First-principles data

Formula; Symmetry; System; Method; Remark; Result
MgNH; P6/m; Mg vacancy, site 6j at 0.07 0.43 0; r2SCAN with HSE06 band edges; -; number of unpaired spins in charge state -1 1
Sr2SnO4; Cmce, #64; O_i; r2SCAN with HSE06 band edges; further charges may be stable; number of unpaired spins in charge state +2 0.00
tetragonal YOF; P4/nmm, #129; vanadium at the yttrium position; r2SCAN with HSE06 band edges; -; number of unpaired spins in charge state -4 4
Ca3BN3; P4/mmm, #123; V_B; r2SCAN with HSE06 band edges; -; number of unpaired spins in charge state +1 2
CaHfTi2O7; P-1, #2; V_Hf, site 2i at 0.25 1.0 0.48; r2SCAN with HSE06 band edges; -; number of unpaired spins in charge state +4 2
Ba(N3)2; P2_1/m, #11; Si_N, site 2e at 0.35 0.25 0.89; r2SCAN with HSE06 band edges; -; number of unpaired spins in charge state +1 0.00
Ag2CdSiTe4; I-42m, #121; V_Te; r2SCAN+rVV10 with HSE06 band edges; -; number of unpaired spins in charge state +1 1
titanite-type CaAlSiO4F; -; O_F; r2SCAN with HSE06 band edges; -; "number of unpaired spins in charge state 0 1; number of unpaired spins in charge state -1 0.00"
wolframite-type ScTaO4; P2/c; W on Ta's site; r2SCAN with HSE06 band edges; -; number of unpaired spins in charge state -1 2
CaMg3SiN4; I4_1/a, #88; V_Mg, site 16f at 0.02 0.09 0.06; r2SCAN with HSE06 band edges; -; number of unpaired spins in charge state +2 2
GaNbO4; C2/m, #12; Ga_Nb; r2SCAN with HSE06 band edges; -; number of unpaired spins in charge state +2 2
scheelite-type LuVO4; I4_1/a, #88; Vac_V; r2SCAN with HSE06 band edges; -; number of unpaired spins in charge state +3 2
double perovskite Sr2InNbO6; P2_1/c, #14; V_In; r2SCAN with HSE06 band edges; -; "number of unpaired spins in charge state 0 1; number of unpaired spins in charge state -1 0.00"
Sb2(SO4)3; P2_1/c, #14; Cu_i; r2SCAN with HSE06 band edges; -; number of unpaired spins in charge state +3 2
MoO3; Pna21; V on Mo's site; r2SCAN with HSE06 band edges; -; number of unpaired spins in charge state +3 2
SrZr(PO4)2; P-1, #2; Zr_Sr; r2SCAN with HSE06 band edges; further charges may be stable; number of unpaired spins in charge state 0 2
t-LaNbO4; -; Nb_La; r2SCAN with HSE06 band edges; -; number of unpaired spins in charge state -2 2
Ga2Al2As2O9; Pbam, #55; vanadium at the arsenic position; r2SCAN with HSE06 band edges; -; number of unpaired spins in charge state -2 2
CaGe4O9; C2; Sb on Ge's site, site 2a at 0 0.69 0; r2SCAN with HSE06 band edges; -; "number of unpaired spins in charge state +1 0.00; number of unpaired spins in charge state 0 1; number of unpaired spins in charge state -1 0.00"
Ca(OH)Cl; P6_3mc, #186; V_H; r2SCAN with HSE06 band edges; -; number of unpaired spins in charge state +1 0.00
CuAu-ordered Ga0.5Al0.5N; P-4m2, #115; N_i; r2SCAN with HSE06 band edges; further charges may be stable; number of unpaired spins in charge state +3 0.00
Y2(CO3)3; I213; interstitial O; r2SCAN with HSE06 band edges; -; number of unpaired spins in charge state -1 1
orthorhombic Y2TiO5; -; Ti_Y, site 4c at 0.14 0.25 0.56; r2SCAN with HSE06 band edges; -; number of unpaired spins in charge state -1 2
diamond cubic Si; Fd-3m; Si vacancy; r2SCAN with HSE06 band edges; In silicon the first supercell misses the pairing of the vacancy's bonds. The larger one starts from its structures, and may miss that too, so +1 can come out stable, which it isn't; number of unpaired spins in charge state +2 0.00
BeGeAs2; I-42d; interstitial Ge; r2SCAN with HSE06 band edges; -; "number of unpaired spins in charge state +2 0.00; number of unpaired spins in charge state 0 0.00; number of unpaired spins in charge state -1 1; number of unpaired spins in charge state -2 0.00"
Na3BP2; P2_1/c, #14; B_i; r2SCAN with HSE06 band edges; further charges may be stable; "number of unpaired spins in charge state +2 1; number of unpaired spins in charge state -3 0.00"
BaY4Si5O17; P21/m; Y on Ba's site; r2SCAN with HSE06 band edges; -; number of unpaired spins in charge state -1 2
β-B2O3; Cmc21; S on O's site, site 4a at 0 0.25 0.93; r2SCAN with HSE06 band edges; -; number of unpaired spins in charge state +2 2
Ag2W2O7; P-1, #2; V_W, site 2i at 0.23 0.25 0.72; r2SCAN with HSE06 band edges; -; number of unpaired spins in charge state -4 2
ordered Mg0.25Zn0.75O; Pmn2_1, #31; Cr_Mg; r2SCAN with HSE06 band edges; further charges may be stable; number of unpaired spins in charge state +3 1
TaVO5; P2_1/c, #14; Co_Ta, site 4e at 0.06 0.25 0.36; r2SCAN with HSE06 band edges; -; number of unpaired spins in charge state +2 2
1T-HfS2; -; Ta_Hf; r2SCAN+rVV10 with HSE06 band edges; -; number of unpaired spins in charge state -1 2